DFT results

[rev-vdW-DF2] CH(CH₂CH₃)CH₂CH₂CH₂CH₂ ring adsorbed on Rh(100): change in zero-point energy upon adsorption = -0.11 eV, q_Bader(ads) = 0.03 e, change in work function due to adsorption of one adsorbate per 1.16 nm² = -0.74 eV, highest unscaled harmonic adsorbate frequency ω_max = 3016 cm-1
[rev-vdW-DF2] CH2NH adsorbed on Al/Cu-terminated θ-CuAl2(101): change in zero-point energy upon adsorption = 0.07 eV, q_Bader(ads) = -1.35 e, change in work function due to adsorption of one adsorbate per 1.41 nm² = -0.21 eV, highest unscaled harmonic adsorbate frequency ω_max = 3335 cm-1
[rev-vdW-DF2] CH₃CHCHC(CH₃)O on Al-terminated NiAl(100): change in zero-point energy upon adsorption = 0.02 eV, q_Bader(ads) = -1.62 e, change in work function due to adsorption of one adsorbate per 1.0 nm² = -0.44 eV, highest unscaled harmonic adsorbate frequency ω_max = 3026 cm-1
[rev-vdW-DF2] AlCl₂F on Al-terminated Ni₂Al₃(101̄1): change in zero-point energy upon adsorption = 0.01 eV, q_Bader(ads) = -1.39 e, change in work function due to adsorption of one adsorbate per 1.21 nm² = 0.81 eV, highest unscaled harmonic adsorbate frequency ω_max = 527 cm-1
[rev-vdW-DF2] CO adsorbed on RuAl(110) exposing both Al and Ru atoms: change in zero-point energy upon adsorption = 0.07 eV, q_Bader(ads) = -0.28 e, change in work function due to adsorption of one adsorbate per 1.01 nm² = 0.30 eV, highest unscaled harmonic adsorbate frequency ω_max = 1945 cm-1
[rev-vdW-DF2] CO adsorbed on the Al/Cu-terminated (001) surface of η2-CuAl, indexed with b < c < a: change in zero-point energy upon adsorption = 0.05 eV, q_Bader(ads) = -0.43 e, change in work function due to adsorption of one adsorbate per 1.23 nm² = 0.07 eV, highest unscaled harmonic adsorbate frequency ω_max = 1973 cm-1